wurtzite AlN with 16.7% Be and 16.7% Ti on the cation sublattice (0 GPa, one Al32Be8Ti8N48 quasirandom supercell, lowest of the unconstrained ferroelectric switching paths found, 48 formula units) was studied in r²SCAN+rVV10 (remark: not checked against measurements), where its switching barrier Eb equals 61.6 meV per formula unit.
Within DFT-PBEsol, Pca2₁ Hf0.5Zr0.5O2 with 12.5% Gd on cation sites and 6.25% F on anion sites (stress-free, single Hf14Zr14Gd4O60F4 special quasirandom structure, collective polarization reversal through the nonpolar tetragonal intermediate) (remark: not checked against measurements; the tetragonal structure is distorted) is found to have a switching barrier Eb of 53.5 meV per formula unit, an energy of the polarization-reversed state with respect to the starting state, for a fixed dopant arrangement of 14.3 meV per formula unit and a spontaneous polarisation along c, taken as half the switched charge of 47.3 μC cm⁻².
Within DFT-r2SCAN, Y-doped polar orthorhombic HfO2 (Pca2₁) with Y on 6.25% of cation sites and charge-compensating vacancies on 1.56% of O sites ((111) film, -3% biaxial strain, one Hf30Y2O63 SQS, lowest-barrier unconstrained switching path found, 32 f.u.) (remark: not checked against measurements; the path passes a structure below both polar states; the saddle is unconfirmed) is found to have a switching barrier Eb of 25.9 meV per formula unit.
Within DFT-r2SCAN, In-doped polar orthorhombic HfO2 (Pca2₁) with In on 6.25% of cation sites and charge-compensating vacancies on 1.56% of O sites ((001)-oriented film at -2% epitaxial strain, biaxial, one Hf30In2O63 special quasirandom structure, uniform switching through the t-phase) (remark: not checked against measurements) is found to have a switching barrier Eb of 65.3 meV per formula unit, an energy of the polarization-reversed state with respect to the starting state, for a fixed dopant arrangement of -3.5 meV per formula unit and a spontaneous polarisation along c, taken as half the switched charge of 54.3 μC cm⁻².
Within HSE06 on r²SCAN+rVV10 geometries, wurtzite GaN with 16.7% Sr and 16.7% Sn on the cation sublattice (no applied stress, one quasirandom Ga32Sr8Sn8N48 supercell, single-domain homogeneous reversal by way of the h-BN-type structure) (remark: not checked against measurements) is found to have a switching barrier Eb of 373.0 meV per formula unit.
Ce-substituted Pca2₁ ZrO2, 6.25% of cation sites ((001)-oriented film at +2% epitaxial strain, biaxial, one Zr30Ce2O64 special quasirandom structure, uniform switching through the t-phase) was studied in HSE06 on r²SCAN+rVV10 geometries (remark: not checked against measurements; the tetragonal structure is no minimum here, so the path may pass by others), where its switching barrier Eb equals 33.8 meV per formula unit.
Zr-substituted wurtzite Zn0.67Mg0.33O (cation-site fraction 4.17%) with compensating cation vacancies (cation-site fraction 4.17%) (no applied stress, one quasirandom Zn28Mg16Zr2O48 supercell, single-domain homogeneous reversal by way of the h-BN-type structure) was studied in r²SCAN+rVV10 (remark: not checked against measurements), where its switching barrier Eb equals 17.8 meV per formula unit, its energy of the polarization-reversed state with respect to the starting state, for a fixed dopant arrangement equals -0.8 meV per formula unit and its spontaneous polarisation along c, taken as half the switched charge equals 65.5 μC cm⁻².
Within HSE06 on r²SCAN+rVV10 geometries, polar orthorhombic (Pca21) HfO2 with Y on 6.25% of the cation sites and Nb on 6.25% of the cation sites ((001) film at -2% biaxial strain, one quasi-random Hf28Y2Nb2O64 cell, uniform polarization reversal through the tetragonal structure) (remark: not checked against measurements) is found to have a switching barrier Eb of 61.5 meV per formula unit.
Within DFT-PBEsol, wurtzite AlN with Zn on 8.33% of the cation sites and Hf on 8.33% of the cation sites ((0001) film at 0% biaxial strain, one quasi-random Al40Zn4Hf4N48 cell, uniform polarization reversal through the layered hexagonal structure) (remark: not checked against measurements) is found to have a switching barrier Eb of 323.3 meV per formula unit, an energy of the polarization-reversed state with respect to the starting state, for a fixed dopant arrangement of 1.7 meV per formula unit and a spontaneous polarisation along c, taken as half the switched charge of 124.5 μC cm⁻².
Within HSE06 on r²SCAN+rVV10 geometries, polar orthorhombic (Pca21) ZrO2 with N on 3.12% of the anion sites and compensating vacancies on 1.56% of the O sites ((111) film at 0% biaxial strain, Zr32O61N2 cell, lowest unconstrained path found for polarization reversal in 32 formula units) (remark: not checked against measurements; its saddle is one of uniform reversal) is found to have a switching barrier Eb of 31.7 meV per formula unit.
Within DFT-r2SCAN, wurtzite GaN with 8.33% Ca and 8.33% Hf on the cation sublattice ((0001) thin film, in-plane biaxial strain -2%, one Ga40Ca4Hf4N48 quasirandom supercell, homogeneous ferroelectric switching along the path through the planar h-BN-like configuration) (remark: not checked against measurements) is found to have a switching barrier Eb of 531.4 meV per formula unit, an energy of the polarization-reversed state with respect to the starting state, for a fixed dopant arrangement of 14.1 meV per formula unit and a spontaneous polarisation along c, taken as half the switched charge of 131.8 μC cm⁻².
Er-doped polar orthorhombic ZrO2 (Pca2₁) with Er on 6.25% of cation sites and charge-compensating vacancies on 1.56% of O sites ((001) film, +2% biaxial strain, one Zr30Er2O63 SQS, lowest-barrier unconstrained switching path found, 32 f.u.) was studied in DFT (LDA) (remark: not checked against measurements; the path passes a structure below both polar states; its saddle is one of uniform reversal), where its switching barrier Eb equals 15.3 meV per formula unit.